DFT-r2SCAN run on MoSi2-type Ti2Pd [I4/mmm] finished: phonon-limited resistivity at 300 K along the most conductive direction (r2SCAN) = 13.86 micro-ohm cm
DFT-r2SCAN run on cubic NaPdH3 [Pm-3m, cubic] finished: phonon-limited resistivity at 300 K along the most conductive direction (r2SCAN) = 2.27 micro-ohm cm, ρ_max/ρ_min over crystal directions in r2SCAN = 1, phonon contribution to the electrical resistivity at 77 K (Ziman formula) = 0.10 micro-ohm cm, r2SCAN phonon-limited TCR at 300 K = 0.88 % per K, electron transport lifetime τtr at 300 K (Drude model, r2SCAN) = 46.2 fs, Drude plasma frequency calculated with r2SCAN = 6.84 eV